DFT results

IrSn2 (Fm-3m), -0.8% biaxial strain in the (001) plane by DFT-r2SCAN => DOS near E_F (about ±0.2 eV) 0.398 states/eV per atom, Fermi velocity averaged over the Fermi surface 8.095 10⁵ m/s, strain energy 1.359 meV per atom, average in-plane stress (tensile positive) -1.308 GPa
C8H24In2N2 (P21/c) by DFT (LDA) => calculated E_g 4.0 eV
Sr2Zn4Ga3Sn (P-4m2) by DFT-PBEsol => volume per atom 21 A^3/atom
HfMn2Ga5 (I4/mmm), spins alternating (100) planes by DFT-PBEsol => volume per atom 15 A^3/atom